Within MACE-MPA-0 (machine-learned potential), a (101̄0)-oriented surface of ScHf₂Rh₄Zn (R3̄m) (slab thickness = 5.2 Å) is found to have an E_surf of 1.7 J/m2.
Within MACE-MPA-0 (machine-learned potential), a (100)-oriented surface of HfRuNiSi₂ (I4̄m2) (slab thickness = 3.8 Å) is found to have an E_surf of 2.0 J/m2.
A (100)-oriented surface of Nb₅Fe (Cmmm) (slab thickness = 6.8 Å) was studied in MS-B86bl (remark: doubtful: it includes the strain energy of another functional's geometry), where its E_surf equals 2.3 J/m2.
A (010)-oriented surface of CdZn₄Se₂Te₃ (Cm) (slab thickness = 4.2 Å) was studied in optB88-vdW (remark: doubtful: it includes the strain energy of another functional's geometry), where its E_surf equals 0.3 J/m2.